Calculated properties

- rhombohedral tungsten disulfide, under +1.2% shear between [11-20] and [1-100]: r²SCAN+D3(BJ) elastic strain energy 0.800 meV/atom, shear stress component 1.188 GPa
- tungsten dinitride (P-6m2), biaxial ε_∥ = +1.2%, (10-10) plane: r2SCAN elastic strain energy 7.503 meV/atom, average in-plane stress (tensile positive) 10.33 GPa
- ScGaAl2N4 (Cmmm), +1.5% [100] uniaxial strain, lateral dimensions fixed: r2SCAN elastic strain energy 3.222 meV/atom, uniaxial stress σ (positive in tension) 7.212 GPa
- BaLaNO (R3m), +1.5% biaxial strain in the (10-10) plane, other dimensions held: PBEsol elastic strain energy 5.131 meV/atom, average in-plane stress (tensile positive) 2.908 GPa
- Al3Ga2Sb2As3 (Cm), +1% biaxial strain in the (001) plane, other dimensions held: PBEsol elastic strain energy 2.287 meV/atom, average in-plane stress (tensile positive) 1.432 GPa
- ordered Ga0.5Al0.5N (R3m), biaxial ε_∥ = +2%, (0001) plane: PBEsol elastic strain energy 12.02 meV/atom, average in-plane stress (tensile positive) 8.674 GPa
- B6P2AsSb3 (P3m1), biaxial ε_∥ = -2.4%, (10-10) plane: optPBE-vdW elastic strain energy 17.70 meV/atom, average in-plane stress (tensile positive) -7.780 GPa
- In2GaAlP3Sb (Cm), biaxial ε_∥ = -1%, (001) plane: optB88-vdW elastic strain energy 1.271 meV/atom, average in-plane stress (tensile positive) -0.931 GPa
- FrInO2 (I-42d), +2% uniaxial strain along [100], other dimensions held: PBEsol elastic strain energy 2.552 meV/atom, uniaxial stress σ (positive in tension) 1.912 GPa
- Sc2GaN3 (I4/mmm), biaxial ε_∥ = +2%, (001) plane: r2SCAN elastic strain energy 9.240 meV/atom, average in-plane stress (tensile positive) 6.489 GPa
- MgCdPbZnSe4 (I-4), +2% [110] uniaxial strain, lateral dimensions fixed: PET-OMAD-S (machine-learned potential) elastic strain energy 1.941 meV/atom, uniaxial stress σ (positive in tension) 1.078 GPa
- SrNiRuGe2 (I-4m2), biaxial ε_∥ = +1.5%, (001) plane: MACE-MPA-0 (machine-learned potential) elastic strain energy 2.676 meV/atom, average in-plane stress (tensile positive) 1.510 GPa
- ordered Ge0.5Si0.5O2 (I41md), +1% uniaxial strain parallel to [110]: PET-OMat-S+D3(BJ) (machine-learned potential) elastic strain energy 0.522 meV/atom, uniaxial stress σ (positive in tension) 2.003 GPa
- ordered SnS1.5Se0.5 (Ima2), biaxial ε_∥ = -1%, (001) plane: PET-MAD-S 1.6 (machine-learned potential) elastic strain energy 1.503 meV/atom, average in-plane stress (tensile positive) -0.983 GPa
- Ge4SSeTe2 (R3m), biaxial ε_∥ = -1%, (0001) plane: PBEsol elastic strain energy 1.614 meV/atom, average in-plane stress (tensile positive) -1.124 GPa
- InN (F-43m), -4.5% biaxial strain in the (110) plane: r2SCAN elastic strain energy 48.84 meV/atom, average in-plane stress (tensile positive) -11.00 GPa
- alpha-vanadium pentoxide (Pmmn), +1% (001) biaxial strain, out-of-plane dimension fixed: PBEsol elastic strain energy 2.652 meV/atom, average in-plane stress (tensile positive) 3.298 GPa
- beryllium selenide (P42/mnm), +2% uniaxial strain parallel to [001]: SCAN elastic strain energy 3.120 meV/atom, uniaxial stress σ (positive in tension) 2.777 GPa
- LuAuGe (P63mc), +2% [1-100] uniaxial strain, lateral dimensions fixed: r2SCAN elastic strain energy 4.383 meV/atom, uniaxial stress σ (positive in tension) 3.406 GPa
- Al2BP2As (I-4m2), +1% uniaxial strain parallel to [100]: PBEsol elastic strain energy 0.802 meV/atom, uniaxial stress σ (positive in tension) 1.449 GPa
- GeSi2 (Imma), +0.5% uniaxial strain parallel to [010]: revTPSS elastic strain energy 0.234 meV/atom, uniaxial stress σ (positive in tension) 0.733 GPa
- Cu3Sn (P63/mmc), under +0.75% shear between [1-100] and [11-20]: r2SCAN elastic strain energy 0.038 meV/atom, shear stress component 0.132 GPa
- K2Li4BiSb (Pmm2), -2.25% [001] uniaxial strain, lateral dimensions fixed: MACE-MPA-0 (machine-learned potential) elastic strain energy 0.993 meV/atom, uniaxial stress σ (positive in tension) -0.505 GPa
- PbSnSe2 (P4/mmm), biaxial ε_∥ = +1.6%, (001) plane: PBEsol elastic strain energy 6.067 meV/atom, average in-plane stress (tensile positive) 2.153 GPa